First-principles data

Within r²SCAN+rVV10, a (110)-oriented surface of orthorhombic HfGaSb (Fdd2) is found to have a surface energy per unit area of 1.39 J/m^2. Within r2SCAN, the (110) surface of Dy2YPbB (P4/mmm) is found to have a surface energy per unit area of 1.23 J/m^2. The (110) surface of AgSi2As3 (Cmc21) was studied in r²SCAN+rVV10, where its surface energy per unit area equals 0.64 J/m^2. A (113)-oriented surface of tetragonal LiNiRhSb (P4/nmm) (spin-unpolarized) was studied in r2SCAN, where its surface energy per unit area equals 1.18 J/m^2. A (111)-oriented surface of tetragonal Mg$_{5}$In$_{2}$Ga (I4/mcm) was studied in LDA, where its surface energy per unit area equals 0.73 J/m^2. A (001)-oriented surface of monoclinic Na$_{2}$CaCrRe$_{2}$B$_{6}$P$_{12}$ (Cm) (spin-unpolarized) was studied in r2SCAN, where its surface energy per unit area equals 0.89 J/m^2. Within r2SCAN, the (110) surface of HfTiNi2Ge2 (P-4m2) (no spin) is found to have a surface energy per unit area of 2.29 J/m^2. The (310) surface of Pb2S5 (C2) was studied in r²SCAN+rVV10, where its surface energy per unit area equals 0.38 J/m^2. Within r2SCAN, a (010)-oriented surface of triclinic Rb$_{4}$La$_{2}$BiSbF$_{16}$ (P1) is found to have a surface energy per unit area of 0.35 J/m^2. A (010)-oriented surface of triclinic Cd$_{2}$ZnAlSi$_{2}$As$_{5}$Se (P1) was studied in r2SCAN, where its surface energy per unit area equals 0.59 J/m^2. The (010) surface of Ag3CdIn4 (P1) was studied in r²SCAN+rVV10, where its surface energy per unit area equals 0.78 J/m^2. A (110)-oriented surface of monoclinic InGa$_{2}$Al$_{2}$Sb$_{5}$ (C2) was studied in r²SCAN+rVV10, where its surface energy per unit area equals 0.75 J/m^2. Within r²SCAN+rVV10, a (101)-oriented surface of tetragonal Ag$_{2}$MgSiS$_{4}$ (I$\bar{4}$) is found to have a surface energy per unit area of 0.60 J/m^2. A (121)-oriented surface of tetragonal MgAu$_{2}$O$_{4}$ (I4$_{1}$/a) was studied in r2SCAN (remark: may be polar), where its surface energy per unit area equals 1.29 J/m^2. A (021)-oriented surface of orthorhombic ScPtAl (Cmcm) was studied in r²SCAN+rVV10, where its surface energy per unit area equals 1.80 J/m^2. A (101)-oriented surface of orthorhombic KPbBi (Pnma) was studied in r²SCAN+rVV10, where its surface energy per unit area equals 0.32 J/m^2. The (101) surface of YCu2Si2 (I4/mmm) was studied in PBEsol, where its surface energy per unit area equals 1.79 J/m^2. A (312)-oriented surface of tetragonal HgBe$_{4}$Te$_{5}$ (I$\bar{4}$) was studied in r2SCAN, where its surface energy per unit area equals 0.35 J/m^2. Within r²SCAN+rVV10, a (101)-oriented surface of tetragonal InGa$_{2}$AlSb$_{4}$ (P$\bar{4}$2m) is found to have a surface energy per unit area of 0.66 J/m^2. Within r²SCAN+rVV10, a (10$\bar{1}$0)-oriented surface of trigonal Bi$_{2}$PTe$_{3}$IBr$_{2}$ (P31m) is found to have a surface energy per unit area of 0.49 J/m^2. Within r²SCAN+rVV10, the (101) surface of LiGa2SbTe2 (I-4m2) (remark: may be polar) is found to have a surface energy per unit area of 0.57 J/m^2. Within r²SCAN+rVV10, the (10-17) surface of KScS2 (R-3m) is found to have a surface energy per unit area of 0.60 J/m^2. Within r2SCAN, a (201)-oriented surface of orthorhombic Ti$_{4}$C$_{3}$ (Cmmm) is found to have a surface energy per unit area of 1.84 J/m^2. Within r2SCAN, a (110)-oriented surface of monoclinic Sc$_{4}$Ga$_{4}$Ti$_{7}$GeNb$_{4}$Sb$_{4}$O$_{48}$ (Cm) is found to have a surface energy per unit area of 1.13 J/m^2. Within r2SCAN, a (331)-oriented surface of beta-MnS (F$\bar{4}$3m) (remark: may be polar) is found to have a surface energy per unit area of 0.78 J/m^2. A (031)-oriented surface of orthorhombic Nd$_{2}$BiTe$_{4}$ (Imma) was studied in r²SCAN+rVV10, where its surface energy per unit area equals 0.50 J/m^2. Within r2SCAN, the (312) surface of Ag2AuGe2Si3P6 (I-42m) (remark: may be polar) is found to have a surface energy per unit area of 1.06 J/m^2. Within r2SCAN, a (150)-oriented surface of orthorhombic RaHg (Cmcm) is found to have a surface energy per unit area of 0.41 J/m^2. Within r2SCAN, a (100)-oriented surface of monoclinic HfGeBr$_{4}$Cl$_{2}$ (Cm) is found to have a surface energy per unit area of 0.02 J/m^2. The (001) surface of Rh2Te (I4/mmm) was studied in r2SCAN, where its surface energy per unit area equals 0.69 J/m^2. Within r²SCAN+rVV10, the (001) surface of TlYTe4 (P4/nbm) (remark: may be polar) is found to have a surface energy per unit area of 0.45 J/m^2. Within r²SCAN+U, a (11$\bar{2}$0)-oriented surface of rhombohedral Ba$_{2}$NiTeO$_{6}$ (R$\bar{3}$m) is found to have a surface energy per unit area of 0.95 J/m^2.